Q: What does optB88-vdW give for BaSr2Zn in P4/mmm (remark: doubtful: it includes the strain energy of another functional's geometry)?
A: The formation energy is -0.03 eV per atom.

Task: estimate the PBEsol result for monoclinic Ca3 Hf1 N6 Zr2 in C2/m, monoclinic.
Answer: formation energy -1.68 eV per atom